Computed values

Compound & System & Method & Remark & Log10 of the uptake rate on Ru(0001) over that on Ta2O5 (150 °C) & Log10 of the uptake rate on Ru(0001) over that on Ta2O5 (250 °C) & Log10 of the uptake rate on Ru(0001) over that on Ta2O5 (350 °C) \\
\hline
bare Ru(0001) versus amorphous Ta2O5 with 4.7 OH per nm² & initial uptake of dicarbonyl(cyclopentadienyl)(ethyl)ruthenium with no inhibitor, precursor at 10 Pa & transition-state theory on rev-vdW-DF2//r2SCAN+rVV10 (no better than guessing on published processes) & this method missed its lab check on sticking probabilities; first steps on ideal surfaces, not a film's selectivity; one patch of a glass that a learned potential made; the slab has a lower form; this approach missed its lab check on selectivity; uptake on Ru(0001) may be too high & 6.6 & 6.5 & 6.4 \\